Computed values

compound; symmetry; system; method; softest optical mode frequency at q = 0 (negative if unstable) [1/cm]; orientationally averaged electronic relative permittivity ε_r,∞; mean long-wavelength refractive index
orthorhombic Al3Ga2P3As2; Imm2; 1 GPa; r2SCAN; 84.04; 8.507; 2.917